| Formula | Symmetry | Case | Method | Result |
|---|---|---|---|---|
| Na2SiO3 | Cmc21 | H_i center | r2SCAN, against HSE06's band edges | defect's donor level, below the conduction-band bottom 1.62 eV; defect's acceptor level, above the valence-band top 4.13 eV; defect's deepest level, from the nearer band edge 1.62 eV; formation energy of interstitial H⁺ at the valence-band top, from H2 gas -1.45 eV |
| Y3Ge4 | Cmcm | - | r2SCAN meta-GGA | bulk modulus 80 GPa |
| Pt4Zn11Al | P-42m | - | r2SCAN meta-GGA | density 11.33 g/cm³; energy above competing phases 16 meV/atom; cohesive energy 3.13 eV/atom; states at Fermi level 0.19 per eV per atom |
| Ta4Co2C(3 1 1) slab | Fd-3m | - | r2SCAN meta-GGA | surface energy 3.22 J/m2 |
| FeSi15H14 | P1 | Mn_Fe center | the study of a defect (r2SCAN, along one configuration coordinate) | room-temperature width of the acceptor's emission band 0.41 eV; defect's Huang-Rhys factor 7.4 |
| Cu3Sc2GaO6 | P63/mcm | - | r2SCAN meta-GGA | net magnetic moment 0.00 μB/atom |
| SrSi2S5 | I-42d | - | r2SCAN meta-GGA | formation energy -1.23 eV/atom |
| Pt5Ga3 | Pmma | - | r2SCAN meta-GGA | net magnetic moment 0.00 μB/atom |